Simulation summary

formula & case & method & remark & result \\
\hline
gaseous SiFBr2I & name: dibromofluoroiodosilane & G0W0@ωB97X-D3(BJ)//ωB97X-D3(BJ) & not checked against measurements & electron binding energy of occupied level 10, numbered downward from the highest with degenerate levels taken together 22.0 eV; electron binding energy of occupied level 11, numbered downward from the highest with degenerate levels taken together 24.7 eV; electron binding energy of occupied level 12, numbered downward from the highest with degenerate levels taken together 25.4 eV; electron binding energy of occupied level 13, numbered downward from the highest with degenerate levels taken together 37.9 eV \\
gaseous (CF3)2CO & name: hexafluoroacetone & G0W0@ωB97X-D3(BJ)//ωB97X-D3(BJ) & not checked against measurements & electron binding energy of occupied level 10, numbered downward from the highest with degenerate levels taken together 21.2 eV; electron binding energy of occupied level 11, numbered downward from the highest with degenerate levels taken together 21.6 eV; electron binding energy of occupied level 12, numbered downward from the highest with degenerate levels taken together 22.9 eV; electron binding energy of occupied level 13, numbered downward from the highest with degenerate levels taken together 24.8 eV; electron binding energy of occupied level 14, numbered downward from the highest with degenerate levels taken together 26.2 eV; electron binding energy of occupied level 15, numbered downward from the highest with degenerate levels taken together 34.9 eV \\